{"formula": "triclinic I2Si", "sg": "P-1, No. 2", "xc": "r2SCAN+rVV10", "formation energy [eV per atom]": -0.1}